Computed values

The Al_Mg defect in orthorhombic Mg2ZnSeS2 (space group Cmc21) (in the growth that favours it most) was studied in r2SCAN with HSE06 band edges (remark: further charges may be stable), where its ΔH_f (E_F = E_VBM + E_g/2) equals -0.38 eV.